Computed values

With DFT-PBEsol, we obtain for CaBi<sub>2</sub>O<sub>4</sub> (Fd-3m) an E<sub>f</sub> of -1.7 eV atom⁻¹.

Calculations on TiTaMn<sub>4</sub> (P-3m1) with SevenNet-0 (machine-learned potential) yield an E<sub>f</sub> of -0.3 eV atom⁻¹.

With BEEF-vdW, we obtain for PbCuAsS<sub>4</sub> (C2) (remark: doubtful: it includes the strain energy of another functional's geometry) an E<sub>f</sub> of -0.2 eV atom⁻¹.

With DFT-PBEsol, we obtain for CsAsCl<sub>6</sub> (F-43m) an E<sub>f</sub> of -1.0 eV atom⁻¹.

With r²SCAN+SOC, we obtain for BaSrPt<sub>2</sub>Pb<sub>6</sub> (Amm2) an E<sub>f</sub> of -0.5 eV atom⁻¹.

Calculations on In4Bi (Cmce) with TM (remark: doubtful: it includes the strain energy of another functional's geometry) yield an E<sub>f</sub> of 0.1 eV atom⁻¹.

Calculations on Nb<sub>2</sub>InC MAX phase (P6<sub>3</sub>/mmc) with DFT-PBEsol yield an E<sub>f</sub> of -0.5 eV atom⁻¹.

With DFT-PBEsol, we obtain for Mn<sub>2</sub>Pt<sub>3</sub> (I4/mmm) (remark: not the ground state) an E<sub>f</sub> of -0.2 eV atom⁻¹.

Calculations on MnAl<sub>6</sub>Si<sub>2</sub> (P-62m) with r²SCAN+rVV10 yield an E<sub>f</sub> of 0.0 eV atom⁻¹.

With DFT-HSE06, we obtain for Pt<sub>4</sub>S<sub>6</sub>SeTe (P3m1) (remark: doubtful: it includes the strain energy of another functional's geometry) an E<sub>f</sub> of -0.4 eV atom⁻¹.

Calculations on Nb<sub>3</sub>CrC<sub>3</sub> (R3m) with DFT-PBEsol yield an E<sub>f</sub> of -0.5 eV atom⁻¹.

With BEEF-vdW, we obtain for TiPtNiHg (I-4m2) an E<sub>f</sub> of -0.2 eV atom⁻¹.